Calculated properties

Formula & Space group & Functional & Remark & Bulk over shear modulus & Longitudinal sound speed [km/s] & Transverse sound speed [km/s] & Mean sound speed [km/s] & Debye temperature [K] & Minimum lattice thermal conductivity [W/(m K)] & experiment \\
\hline
InO₆SbZn₂ & R3 & r2SCAN meta-GGA & - & 2.50 & 6.45 & 3.30 & 3.69 & 489 & 1.4 & - \\
AsPSc₄Se₂ & P2/m & r2SCAN meta-GGA & metallic, and in good metals electrons carry most of the heat & 1.48 & 6.13 & 3.65 & 4.04 & 443 & 1.0 & - \\
Al₄Mg₄Y₅ & I4/m & r2SCAN meta-GGA & metallic, and in good metals electrons carry most of the heat & 2.17 & 5.22 & 2.79 & 3.11 & 317 & 0.70 & - \\
tetragonal strontium molybdate & - & r2SCAN meta-GGA & - & 2.06 & 5.08 & 2.76 & 3.08 & 375 & 0.99 & longitudinal speed of sound 5.106 km/s (298 K, Hill average from single-crystal elastic constants, ultrasonic pulse), transverse speed of sound 2.712 km/s (Hill average from single-crystal elastic constants, ultrasonic pulse), Debye temperature 252 K (scheelite, from elastic constants) \\
GaZnZr₆ & P4/mmm & r2SCAN meta-GGA & metallic, and in good metals electrons carry most of the heat & 1.92 & 4.95 & 2.75 & 3.06 & 333 & 0.78 & - \\
BaFO₂Sc & P4/mmm & r2SCAN meta-GGA & - & 1.60 & 6.62 & 3.86 & 4.29 & 524 & 1.3 & - \\
Fe₅MnZr₆ & Immm & r2SCAN meta-GGA & metallic, and in good metals electrons carry most of the heat & 2.46 & 4.68 & 2.40 & 2.69 & 311 & 0.80 & - \\
Ga₃NbZn₃ & R3̄m & r2SCAN meta-GGA & metallic, and in good metals electrons carry most of the heat & 1.61 & 5.23 & 3.05 & 3.38 & 393 & 0.96 & - \\
C₁₁H₁₄O₃S₂ & P2₁ & r2SCAN+rVV10 & - & 3.07 & 3.35 & 1.60 & 1.79 & 250 & 0.80 & - \\
C24H27N3O8SZn & P1 & r2SCAN+rVV10 & - & 2.39 & 4.21 & 2.18 & 2.44 & 348 & 1.1 & - \\
Ag₄F₄S & C2/m & r2SCAN meta-GGA & metallic, and in good metals electrons carry most of the heat & 6.32 & 3.49 & 1.26 & 1.43 & 169 & 0.53 & - \\
Nb₃S₈W & R3m & r2SCAN+rVV10 & metallic, and in good metals electrons carry most of the heat & 1.71 & 4.35 & 2.49 & 2.77 & 308 & 0.72 & - \\